Within r2SCAN with HSE06 band edges, molybdenum on the gallium site in AlGa7As8 in F-43m, cubic (ordered alloy, 4a site coordinated by 4 As at an average distance of 2.46 Å, under the growth conditions most favorable for this defect, Δμ_Mo = -0.36 eV and Δμ_Ga = -0.65 eV relative to the elemental phases) (remark: the defect may not keep this charge in a larger cell; not checked against measurements) is found to have a defect formation energy ΔHD,q (q = -2, EF = EV) of 5.74 eV.
A potassium interstitial defect in 3R-molybdenum disulfide in R3m, rhombohedral (under the most favourable growth conditions for the dopant, Δμ_K = -1.59 eV relative to the elemental phase) was studied in r2SCAN+rVV10 with HSE06 band edges + a hydrogenic model with r2SCAN's band mass (remark: a lower state may be missing; not converged with the cell's size; not checked against measurements), where its defect formation energy ΔHD,q (q = 0, EF = EV) equals 3.24 eV.
Platinum on the cadmium site in wurtzite cadmium sulfide (growth conditions chosen to minimise the dopant's formation energy, chemical potentials of -0.74 eV (Pt) and -1.28 eV (Cd) referenced to the elements) was studied in r2SCAN+rVV10 with HSE06 band edges (remark: an unsure finite-size correction; not checked against measurements), where its defect formation energy ΔHD,q (q = +3, EF = EV) equals 1.95 eV.
Within r2SCAN with HSE06 band edges + a polaron self-interaction correction, Mg on Ti's site in rhombohedral BaTiO3 in R3m (in the growth that favours it most, with chemical potentials relative to the elements of -4.85 eV for Mg and -8.9 eV for Ti) (remark: not checked against measurements) is found to have a defect formation energy ΔHD,q (q = -1, EF = EV) of 3.00 eV.
Interstitial Au in As2Se3 in C2/m (in the growth that favours it most, with chemical potentials relative to the elements of -0.06 eV for Au) was studied in r2SCAN+rVV10 with HSE06 band edges (remark: a lower state may be missing; the defect may not keep this charge in a larger cell; not checked against measurements), where its defect formation energy ΔHD,q (q = +2, EF = EV) equals 0.89 eV.
Within r2SCAN with HSE06 band edges, interstitial Pd in YAG (Y3Al5O12) in Ia-3d (in the growth that favours it most, with chemical potentials relative to the elements of 0 eV for Pd) (remark: a lower state may be missing; not checked against measurements) is found to have a defect formation energy ΔHD,q (q = +2, EF = EV) of 0.25 eV, a defect formation energy ΔHD,q (q = +1, EF = EV) of 2.93 eV, a defect formation energy ΔHD,q (q = 0, EF = EV) of 6.30 eV and a defect formation enthalpy with the Fermi energy at midgap of 6.05 eV.
Within r2SCAN with HSE06 band edges, strontium on the silicon site in silicon carbodiimide nitride (Si2CN4) in Aea2, orthorhombic (μ_Sr − μ_Sr(elemental) = -3.89 eV, μ_Si − μ_Si(elemental) = -2.98 eV) (remark: the host itself is unstable; the chemical potentials are unsure; not converged with the cell's size; not checked against measurements) is found to have a defect formation energy ΔHD,q (q = -2, EF = EV) of 8.88 eV and a defect formation enthalpy with the Fermi energy at midgap of 3.11 eV.
Gadolinium on the lead site in PZT 50/50 (Pb2ZrTiO6) in R3m, rhombohedral (Wyckoff 3a site with 9 O neighbours, mean distance 2.77 Å, under the most favourable growth conditions, Δμ_Gd = -5.88 eV and Δμ_Pb = 0 eV relative to the elemental phases) was studied in r2SCAN with HSE06 band edges (remark: the guest's 4f shell is frozen; not checked against measurements), where its defect formation energy ΔHD,q (q = +1, EF = EV) equals -1.62 eV and its defect formation enthalpy with the Fermi energy at midgap equals 0.32 eV.
Within r2SCAN with HSE06 band edges, ruthenium on the aluminum site in Al8SbAs7 in F-43m, cubic (ordered alloy, 16e Wyckoff site, As3Sb1 coordination, average bond length 2.49 Å, defect-favouring growth limit, μ_Ru = -1.22 eV and μ_Al = -0.54 eV referenced to the pure elements) (remark: not checked against measurements) is found to have a defect formation energy ΔHD,q (q = +1, EF = EV) of 2.46 eV, a defect formation energy ΔHD,q (q = 0, EF = EV) of 3.35 eV, a defect formation energy ΔHD,q (q = -1, EF = EV) of 4.78 eV, a defect formation energy ΔHD,q (q = -2, EF = EV) of 6.91 eV and a defect formation enthalpy with the Fermi energy at midgap of 3.29 eV.
Titanium on the aluminum site in AlGaSb2 in P-4m2, tetragonal (ordered phase of the alloy, optimal growth conditions for incorporation, chemical potentials of -1.04 eV (Ti) and -0.31 eV (Al) relative to their elemental references) was studied in r2SCAN+rVV10 with HSE06 band edges (remark: not checked against measurements), where its defect formation energy ΔHD,q (q = +1, EF = EV) equals 1.39 eV, its defect formation energy ΔHD,q (q = 0, EF = EV) equals 1.70 eV, its defect formation energy ΔHD,q (q = -1, EF = EV) equals 2.56 eV, its defect formation energy ΔHD,q (q = -2, EF = EV) equals 4.49 eV and its defect formation enthalpy with the Fermi energy at midgap equals 1.70 eV.
A manganese interstitial defect in AlGa3P4 in P-43m, cubic (chemically ordered alloy, growth conditions giving the lowest formation energy, Δμ(Mn) = -0.48 eV with respect to elemental Mn) was studied in r2SCAN with HSE06 band edges (remark: a lower state may be missing; not checked against measurements), where its defect formation energy ΔHD,q (q = +2, EF = EV) equals 0.04 eV, its defect formation energy ΔHD,q (q = +1, EF = EV) equals 1.23 eV, its defect formation energy ΔHD,q (q = 0, EF = EV) equals 2.99 eV and its defect formation enthalpy with the Fermi energy at midgap equals 2.33 eV.
Silver on the magnesium site in CdMg3Te4 in P-43m, cubic (ordered phase of the alloy, optimal growth conditions for incorporation, chemical potentials of -0.08 eV (Ag) and -1.96 eV (Mg) relative to their elemental references) was studied in r2SCAN+rVV10 with HSE06 band edges (remark: the defect may not keep this charge in a larger cell; not checked against measurements), where its defect formation energy ΔHD,q (q = +2, EF = EV) equals 1.31 eV.
Er on Ta's site in Aurivillius-phase SrBi2Ta2O9 in Cmc21 (with chemical potentials relative to the elements of 0 eV for Er and 0 eV for Ta) was studied in r2SCAN with HSE06 band edges (remark: the guest's 4f shell is frozen; not checked against measurements), where its defect formation energy ΔHD,q (q = 0, EF = EV) equals 3.74 eV, its defect formation energy ΔHD,q (q = -1, EF = EV) equals 4.93 eV, its defect formation energy ΔHD,q (q = -2, EF = EV) equals 5.82 eV and its defect formation enthalpy with the Fermi energy at midgap equals 2.05 eV.
Within r2SCAN with HSE06 band edges, a gold interstitial defect in Al7ScN8 in Cm, monoclinic (chemically ordered alloy, growth conditions giving the lowest formation energy, Δμ(Au) = 0 eV with respect to elemental Au) (remark: a lower state may be missing; an unsure finite-size correction; not checked against measurements) is found to have a defect formation energy ΔHD,q (q = +3, EF = EV) of 2.77 eV.
Antimony on the phosphorus site in AlInP2 in P-4m2, tetragonal (growth conditions chosen to minimise the dopant's formation energy, chemical potentials of 0 eV (Sb) and -0.26 eV (P) referenced to the elements) was studied in r2SCAN with HSE06 band edges (remark: not converged with the cell's size; not checked against measurements), where its defect formation energy ΔHD,q (q = +1, EF = EV) equals 0.69 eV.
A gold interstitial defect in rhombohedral bismuth selenide (under the most favourable growth conditions for the dopant, Δμ_Au = 0 eV relative to the elemental phase) was studied in r2SCAN+rVV10 with HSE06 band edges (remark: a lower state may be missing; not checked against measurements), where its defect formation energy ΔHD,q (q = +3, EF = EV) equals 0.60 eV, its defect formation energy ΔHD,q (q = +2, EF = EV) equals 0.58 eV, its defect formation energy ΔHD,q (q = +1, EF = EV) equals 0.45 eV and its defect formation enthalpy with the Fermi energy at midgap equals 0.85 eV.
Nickel on the arsenic site in alpha-arsenic telluride (Wyckoff position 4i, 6-fold coordinated by Te at 2.88 Å on average, chemical potentials chosen to minimize the formation energy, μ_Ni = -0.86 eV and μ_As = -0.02 eV referenced to the elements) was studied in r2SCAN+rVV10 with HSE06 band edges (remark: not converged with the cell's size; not checked against measurements), where its defect formation energy ΔHD,q (q = -3, EF = EV) equals 3.66 eV.
A platinum interstitial defect in 2H-molybdenum ditelluride (under the most favourable growth conditions for the dopant, Δμ_Pt = -0.57 eV relative to the elemental phase) was studied in r2SCAN+rVV10 with HSE06 band edges (remark: a lower state may be missing; the defect may not keep this charge in a larger cell; not checked against measurements), where its defect formation energy ΔHD,q (q = +2, EF = EV) equals 1.89 eV, its defect formation energy ΔHD,q (q = +1, EF = EV) equals 1.70 eV and its defect formation energy ΔHD,q (q = -1, EF = EV) equals 3.52 eV.
Within r2SCAN with HSE06 band edges, copper on the zirconium site in zircon (ZrSiO4) (growth conditions chosen to minimise the dopant's formation energy, chemical potentials of -0.47 eV (Cu) and -9.29 eV (Zr) referenced to the elements) (remark: not checked against measurements) is found to have a defect formation energy ΔHD,q (q = +1, EF = EV) of 4.21 eV, a defect formation energy ΔHD,q (q = -1, EF = EV) of 6.06 eV, a defect formation energy ΔHD,q (q = -2, EF = EV) of 8.17 eV and a defect formation enthalpy with the Fermi energy at midgap of 1.72 eV.
A chromium interstitial defect in bromellite (beryllium oxide) (under the most favourable growth conditions for the dopant, Δμ_Cr = 0 eV relative to the elemental phase) was studied in r2SCAN with HSE06 band edges (remark: a lower state may be missing; not checked against measurements), where its defect formation energy ΔHD,q (q = +1, EF = EV) equals 5.16 eV, its defect formation energy ΔHD,q (q = 0, EF = EV) equals 12.17 eV and its defect formation energy ΔHD,q (q = -2, EF = EV) equals 27.19 eV.
Within r2SCAN with HSE06 band edges, a cobalt interstitial defect in ceria (CeO2) (under the most favourable growth conditions for the dopant, Δμ_Co = 0 eV relative to the elemental phase) (remark: a lower state may be missing; not checked against measurements) is found to have a defect formation energy ΔHD,q (q = +4, EF = EV) of -4.74 eV, a defect formation energy ΔHD,q (q = +3, EF = EV) of -3.91 eV, a defect formation energy ΔHD,q (q = +2, EF = EV) of -3.16 eV, a defect formation energy ΔHD,q (q = +1, EF = EV) of -0.47 eV and a defect formation enthalpy with the Fermi energy at midgap of 0.47 eV.
Interstitial K in tetragonal PbTiO3 in P4mm (in the growth that favours it most, with chemical potentials relative to the elements of -1.68 eV for K) was studied in r2SCAN with HSE06 band edges (remark: a lower state may be missing; not checked against measurements), where its defect formation energy ΔHD,q (q = +1, EF = EV) equals 2.62 eV and its defect formation enthalpy with the Fermi energy at midgap equals 4.15 eV.
Antimony on the aluminum site in normal spinel magnesium aluminate (growth conditions chosen to minimise the dopant's formation energy, chemical potentials of -0.42 eV (Sb) and -5.13 eV (Al) referenced to the elements) was studied in r2SCAN with HSE06 band edges (remark: an unsure finite-size correction; not checked against measurements), where its defect formation energy ΔHD,q (q = +2, EF = EV) equals -4.79 eV, its defect formation energy ΔHD,q (q = -3, EF = EV) equals 22.78 eV, its defect formation energy ΔHD,q (q = -4, EF = EV) equals 29.81 eV and its defect formation enthalpy with the Fermi energy at midgap equals 2.40 eV.
Bromine on the fluorine site in sellaite (magnesium fluoride) (growth conditions chosen to minimise the dopant's formation energy, chemical potentials of -2.57 eV (Br) and -5.76 eV (F) referenced to the elements) was studied in r2SCAN with HSE06 band edges (remark: not checked against measurements), where its defect formation energy ΔHD,q (q = +1, EF = EV) equals 0.02 eV, its defect formation energy ΔHD,q (q = 0, EF = EV) equals 2.38 eV and its defect formation enthalpy with the Fermi energy at midgap equals 2.38 eV.
Within r2SCAN with HSE06 band edges, vanadium (V, which isn't a vacancy) on Ga's site in GaAl3P4 in P-43m (an ordered alloy, in the growth that favours it most, with chemical potentials relative to the elements of -1.02 eV for V and -0.22 eV for Ga) (remark: not checked against measurements) is found to have a defect formation energy ΔHD,q (q = +2, EF = EV) of 1.34 eV, a defect formation energy ΔHD,q (q = +1, EF = EV) of 1.23 eV, a defect formation energy ΔHD,q (q = 0, EF = EV) of 1.55 eV, a defect formation energy ΔHD,q (q = -1, EF = EV) of 3.58 eV, a defect formation energy ΔHD,q (q = -2, EF = EV) of 6.51 eV and a defect formation enthalpy with the Fermi energy at midgap of 1.55 eV.
Within r2SCAN+rVV10 with HSE06 band edges, C on Hf's site in 1T-HfS2 in P-3m1 (in the growth that favours it most, with chemical potentials relative to the elements of 0 eV for C and -5.1 eV for Hf) (remark: not checked against measurements) is found to have a defect formation energy ΔHD,q (q = +2, EF = EV) of 2.97 eV, a defect formation energy ΔHD,q (q = +1, EF = EV) of 3.81 eV, a defect formation energy ΔHD,q (q = 0, EF = EV) of 3.49 eV, a defect formation energy ΔHD,q (q = -1, EF = EV) of 5.05 eV, a defect formation energy ΔHD,q (q = -2, EF = EV) of 6.55 eV and a defect formation enthalpy with the Fermi energy at midgap of 3.49 eV.
Within r2SCAN with HSE06 band edges, a molybdenum interstitial defect in luzonite-type AlGa3As4 (chemically ordered alloy, growth conditions giving the lowest formation energy, Δμ(Mo) = -0.13 eV with respect to elemental Mo) (remark: a lower state may be missing; an unsure finite-size correction; not checked against measurements) is found to have a defect formation energy ΔHD,q (q = +3, EF = EV) of 2.54 eV.
Interstitial O in Bi3SbTe6 in R-3m (an ordered alloy, in the growth that favours it most, with chemical potentials relative to the elements of -2.2 eV for O) was studied in r2SCAN+rVV10 with HSE06 band edges (remark: a lower state may be missing; the defect may not keep this charge in a larger cell; not checked against measurements), where its defect formation energy ΔHD,q (q = +1, EF = EV) equals 1.75 eV, its defect formation energy ΔHD,q (q = -3, EF = EV) equals 3.53 eV and its defect formation energy ΔHD,q (q = -4, EF = EV) equals 4.71 eV.
Within r2SCAN with HSE06 band edges, a chromium interstitial defect in Al3InAs4 in P-43m, cubic (chemically ordered alloy, growth conditions giving the lowest formation energy, Δμ(Cr) = -0.02 eV with respect to elemental Cr) (remark: a lower state may be missing; the defect may not keep this charge in a larger cell; an unsure finite-size correction; not checked against measurements) is found to have a defect formation energy ΔHD,q (q = +3, EF = EV) of 0.64 eV.
Ti on Mg's site in MgZnSe2 in P-4m2 (an ordered alloy, in the growth that favours it most, with chemical potentials relative to the elements of -1.02 eV for Ti and -1.3 eV for Mg) was studied in r2SCAN+rVV10 with HSE06 band edges (remark: not checked against measurements), where its defect formation energy ΔHD,q (q = +2, EF = EV) equals -1.76 eV, its defect formation energy ΔHD,q (q = +1, EF = EV) equals -0.86 eV, its defect formation energy ΔHD,q (q = 0, EF = EV) equals 1.05 eV, its defect formation energy ΔHD,q (q = -1, EF = EV) equals 4.77 eV, its defect formation energy ΔHD,q (q = -2, EF = EV) equals 7.86 eV and its defect formation enthalpy with the Fermi energy at midgap equals 0.61 eV.
Within r2SCAN with HSE06 band edges, an iron interstitial defect in Al7InN8 in Cm, monoclinic (ordered alloy, Δμ_Fe = -0.11 eV relative to the elemental phase) (remark: a lower state may be missing; an unsure finite-size correction; not checked against measurements) is found to have a defect formation energy ΔHD,q (q = +4, EF = EV) of 0.26 eV and a defect formation energy ΔHD,q (q = +3, EF = EV) of -0.34 eV.
Within r2SCAN with HSE06 band edges, iodine on the selenium site in Zn7MgSe8 in F-43m, cubic (ordered alloy, 16e site, 4 Zn neighbours at a mean 2.47 Å, most favourable growth conditions, Δμ_I = -1.22 eV and Δμ_Se = -1.7 eV relative to the elements) (remark: not converged with the cell's size; not checked against measurements) is found to have a defect formation energy ΔHD,q (q = +1, EF = EV) of -0.97 eV and a defect formation enthalpy with the Fermi energy at midgap of 0.28 eV.